Calculated properties

Y2MgTe4 [Fd-3m]; r2SCAN; cell volume per atom 35 Å^3/atom
ScGe$_{3}$As$_{5}$ [P4/nmm]; r2SCAN+rVV10; cell volume per atom 20 Å^3/atom
Th$_{2}$ScCPO$_{2}$ [R3m]; r2SCAN; cell volume per atom 18 Å^3/atom
Mg$_{6}$As [P2$_{1}$/m]; r2SCAN; cell volume per atom 23 Å^3/atom
SrSi$_{6}$ [Cmcm]; r2SCAN; cell volume per atom 19 Å^3/atom
Ca4SiO2 [P4/nmm]; r2SCAN; cell volume per atom 19 Å^3/atom
YMnC$_{2}$ [Amm2]; PBEsol; cell volume per atom 12 Å^3/atom
Li$_{4}$O [Pmmn]; r2SCAN; cell volume per atom 14 Å^3/atom
Cs$_{3}$Cd$_{2}$VS$_{6}$ [C2/c]; r2SCAN+rVV10; cell volume per atom 32 Å^3/atom
Mn$_{5}$AgAs$_{2}$ [I4/mcm]; r2SCAN+rVV10; cell volume per atom 16 Å^3/atom
YMn4C4 [#87]; r2SCAN; cell volume per atom 11 Å^3/atom
ScTaMn$_{4}$ [R3m]; r2SCAN; cell volume per atom 15 Å^3/atom
CaZnSn$_{2}$ [R-3m]; r2SCAN; cell volume per atom 27 Å^3/atom
RuCu [Pmma]; r2SCAN; cell volume per atom 13 Å^3/atom
K$_{3}$MnGa$_{2}$O$_{6}$(OH)$_{4}$ [C2]; r2SCAN; cell volume per atom 14 Å^3/atom
Mn$_{2}$Co$_{4}$GeAs [P4/mmm]; r2SCAN; cell volume per atom 12 Å^3/atom